Computed values

When monoclinic ordered Bi3Sb2Se0.5S0.5 (C2/m) is calculated with PBEsol+D3 (remark: doubtful: it includes the strain energy of another functional's geometry), the mixing energy relative to Bi3Sb2Se and Bi3Sb2S in the Immm structure is 0.632 meV atom⁻¹.